First-principles data

r²SCAN+rVV10 gives InMe3 adsorbed on Co(0001), with a full layer of H in fcc hollows (coverage 1.19 × 10¹⁴ cm⁻², molecular state) a minimum nonbonded In(ads)···Co(surf) distance of 3.72 Å and a largest change in d(In–C) from the free to the adsorbed molecule of 0.012 Å.